First-principles data

* BaYFeO4 (space group Pnma): r²SCAN+U magnetic moment per atom 0.00 μB per atom
* Sr2BiCmO6 (space group P21/c): r2SCAN cell volume per atom 15.4 Å^3/atom
* orthorhombic CuFeO(PO4) (space group Pnma, #62): r²SCAN+U m*h,b 2.1 m₀, a-axis hole effective mass 15 m₀
* monoclinic Ag6Zn3In (space group P21/m, #11): r2SCAN ⟨q_Bader⟩(Ag) -0.21 e, ⟨q_Bader⟩(Zn) 0.31 e, ⟨q_Bader⟩(In) 0.34 e